DFT results

compound  space group  system  functional  remark  electron affinity [eV]
NbS₂F₂ (001)  P1̄, No. 2  top layer S, then SF₂, from the bulk band edges  r²SCAN+rVV10  -  3.86
BaMoOF₄ (001)  Pbcm, No. 57  top layer F, then BaMoF₂, from the bulk band edges  HSE06 hybrid DFT  -  4.03
C₆H₈MnO₄ (010)  C2/c, No. 15  top layer MnH₂O₂, then 2 H, from the bulk band edges  r²SCAN+rVV10  -  1.92
double perovskite LiLa₂IrO₆ (011)  -  top layer 2 Li, then O, from the bulk band edges  r2SCAN meta-GGA  -  2.76
Bi₂In₄S₉ (001)  P2₁/m, No. 11  top layer Bi, then S (out of InS₂), S, InS (out of InS₂) and In, from the bulk band edges  r²SCAN+rVV10  -  2.38
Ba₆Y₂W₃O₁₈ (011̄2)  R3̄m, No. 166  top layer Y, then BaO, from the bulk band edges  HSE06 hybrid DFT  -  -0.15
CaSnO3  Imma  (101) surface, ending in O over Sn2O2, from the bulk band edges  r2SCAN meta-GGA  -  3.19
Ca₃AlSb₃ (100)  Pnma, No. 62  top layer Sb, then Ca, from the bulk band edges  r²SCAN+rVV10  -  3.09
Ti₃Sn₅S₁₂ (001)  Pm, No. 6  top layer S, then Sn and S, from the bulk band edges  HSE06 hybrid DFT  -  4.39
Zn₂AlO₂N (010)  Cmc2₁, No. 36  top layer AlN, then Zn₂O₂, from the bulk band edges  r2SCAN meta-GGA  -  3.96
CrBO₃ (101̄4)  R3̄c, No. 167  top layer O, then CrBO, from the bulk band edges  HSE06 hybrid DFT  -  3.62
DyMoO₄Cl (001)  C2/m, No. 12  top layer Cl, then Dy, 2 O, O and Mo, from the bulk band edges  r2SCAN meta-GGA  4f levels left out  6.01
K2TiF6  P-3m1  (0001) surface, ending in K over 3 F, from the bulk band edges  r2SCAN meta-GGA  -  3.00
KInP₂O₇ (110)  P2₁/c, No. 14  top layer O, then a half layer of K₂O₂ and K, from the bulk band edges  r2SCAN meta-GGA  -  2.34
Sr₂PtHfO₆ (001)  P2₁/c, No. 14  top layer Sr₂O₂, then 2 O, from the bulk band edges  HSE06 hybrid DFT  -  0.60
U(P2S6)2  I41/a  (101) surface, ending in 2 S over S and P, from the bulk band edges  r²SCAN+rVV10  -  5.47
Ag₂GeTe₂S (100)  Cmc2₁, No. 36  top layer Te, then Ag, from the bulk band edges  r²SCAN+rVV10  -  4.75
CuInSiTe4  I-4  (001) surface, ending in half a plane of Te over CuIn, from the bulk band edges  HSE06 hybrid DFT  -  3.22
K₂Zn₂Si₈O₁₉ (201̄)  C2, No. 5  top layer O, then Zn and O, from the bulk band edges  HSE06 hybrid DFT  -  2.61
AuV2S4  Imm2  (010) surface, ending in 2 S over 2 V, from the bulk band edges  HSE06 hybrid DFT  -  5.87
HgBeSe2  I-42d  (101) surface, ending in half a plane of Hg over Se, from the bulk band edges  HSE06 hybrid DFT  -  4.29
La3Zn3Ge2SbO14  P321  (10-10) surface, ending in O over La, from the bulk band edges  HSE06 hybrid DFT  -  2.19
LiSr₂Fe₂N₃ (010)  C2/c, No. 15  top layer 2 Sr, then N, from the bulk band edges  HSE06 hybrid DFT  -  0.29
Ag₂HgSiSe₄ (001)  I4̄2m, No. 121  top layer a half layer of Ag, then 2 Se, from the bulk band edges  HSE06 hybrid DFT  -  4.47